HfGeSi$_{2}$O$_{8}$ [Imm2, No. 44], -1% biaxial strain in the (001) plane by AM05 => electron effective mass 0.39 m_e
delafossite AuAlO$_{2}$ [R$\bar{3}$m, No. 166] by r2SCAN => electron effective mass 0.57 m_e
Ba$_{2}$HfPbO$_{6}$ [P4/mmm, No. 123] by r2SCAN => electron effective mass 0.21 m_e
K$_{2}$Li$_{8}$TaNbO$_{10}$ [P1, No. 1], -0.8% biaxial strain in the (010) plane by LDA (remark: doubtful) => electron effective mass 6.57 m_e
β-NaS by PBE+D3(BJ) => electron effective mass 0.47 m_e
α-cristobalite-like CO$_{2}$, -1.2% biaxial strain in the (001) plane by PBEsol => electron effective mass 0.88 m_e
Ti$_{2}$ZrO$_{6}$ [Immm, No. 71] by r2SCAN (remark: doubtful) => electron effective mass 1.58 m_e
GeSi$_{3}$O$_{8}$ [Immm, No. 71], +4.5% shear strain between [010] and [001] by r2SCAN => electron effective mass 0.40 m_e
Li$_{2}$CdSiTe$_{4}$ [I$\bar{4}$, No. 82] by PBEsol => electron effective mass 0.59 m_e
MgZnSe$_{2}$ [R3m, No. 160], at 4.5 GPa by GLLB-SC => electron effective mass 0.17 m_e
Pb$_{2}$ZrHfO$_{6}$ [P4/mmm, No. 123] by mBJ (remark: doubtful) => electron effective mass 0.35 m_e
W$_{2}$MoS$_{6}$ [Cm, No. 8], +2.4% biaxial strain in the (001) plane by PBE+D3(BJ) (remark: doubtful) => electron effective mass 0.66 m_e
BeMg3Hg3S7 [R3m] by LDA => electron effective mass 0.12 m_e
MgHfO$_{3}$ [R3m, No. 160] by vdW-DF-cx => electron effective mass 0.39 m_e
cubic double perovskite Ba$_{2}$ScTaO$_{6}$ by r2SCAN => electron effective mass 0.57 m_e
ScBN$_{2}$ [Cm, No. 8] by PBE => electron effective mass 1.04 m_e
Cd$_{4}$SeTe$_{3}$ [Cm, No. 8], +2.4% biaxial strain in the (100) plane, other dimensions held by mBJ => electron effective mass 0.15 m_e
NaLiC$_{2}$ [Imm2, No. 44] by PW91 => electron effective mass 0.80 m_e
Sb4Se3Te3, sheet, +4.5% biaxial strain in its plane by PBEsol (remark: doubtful: the gap is so narrow that the bands may be inverted) => electron effective mass 0.09 m_e
vacancy-ordered double perovskite Cs2PtCl6 [Fm-3m], -1.5% biaxial strain in the (001) plane by PBEsol => electron effective mass 0.79 m_e
PtSe2, sheet, on the lattice of HfSe2 by PBE => electron effective mass 0.29 m_e
YScSi2O7 [C2], +2.4% biaxial strain in the (001) plane by r²SCAN+D3(BJ)-ATM => electron effective mass 2.08 m_e
InAl$_{2}$AsP$_{2}$ [Cm, No. 8] by PBEsol (remark: doubtful) => electron effective mass 0.33 m_e
PbSnSSe [Amm2] by vdW-DF-C09 (remark: doubtful) => electron effective mass 0.12 m_e
Zn$_{2}$TiGeO$_{6}$ [R3, No. 146] by PBE+U => electron effective mass 0.44 m_e
demicheleite-(Cl) (BiSCl), -0.5% biaxial strain in the (001) plane by r2SCAN => electron effective mass 0.63 m_e
wurtzite AlN [P6$_{3}$mc, No. 186], -0.8% uniaxial strain along [0001] by LDA => electron effective mass 0.32 m_e
Al$_{4}$Sb$_{3}$P [P$\bar{4}$3m, No. 215], +3% uniaxial strain along [111] by GLLB-SC (remark: doubtful) => electron effective mass 0.23 m_e
ZrTi$_{3}$O$_{8}$ [P$\bar{4}$m2, No. 115], at 4 GPa by PBE => electron effective mass 0.67 m_e
La$_{4}$Hf$_{3}$O$_{12}$ [R$\bar{3}$, No. 148] by TPSS => electron effective mass 1.72 m_e
BaCaHf$_{2}$O$_{6}$ [Fm$\bar{3}$m, No. 225], on the lattice of BaCaTi2O6 by vdW-DF-cx => electron effective mass 0.42 m_e
In$_{2}$GaAlSe$_{6}$ [Cm, No. 8] by PBE+D3 => electron effective mass 0.16 m_e